Calculated properties

When unstrained Ta2O5 (rhombic) is measured, the density is 8.2 g/cm³. With GGA-PBEsol, we obtain for Ta2O5 (tantalum pentoxide) (Pmmn) (+0.5% isotropic strain within the (100) plane) a lattice constant a of 3.829 Å, a lattice constant b of 13.08 Å, a lattice constant c of 3.886 Å, a density of 7.540 g/cm³, a mean distance to the nearest neighbour of 1.922 Å and a shortest distance from O to its first shell of neighbours of 1.893 Å.
Calculations on HfTiV2O8 (Pm) (+2.4% biaxial strain in the (010) plane) with GGA-PBEsol yield a lattice constant a of 6.165 Å, a lattice constant b of 3.710 Å, a lattice constant c of 9.135 Å, a density of 3.626 g/cm³, a mean distance to the nearest neighbour of 1.835 Å and a shortest distance from O to its first shell of neighbours of 1.718 Å.